Simulation summary

At the r²SCAN level, SmCoSb2 (P4/nmm) shows a number of 5d electrons per samarium atom in filled states of 2.3, a band center ε_5d − EF of occupied Sm states of -2.70 eV, a number of 3d electrons per cobalt atom in filled states of 7.9, a band center ε_3d − EF of occupied Co states of -1.96 eV, a number of 5s electrons per antimony atom in filled states of 1.6 and a band center ε_5s − EF of occupied Sb states of -9.75 eV.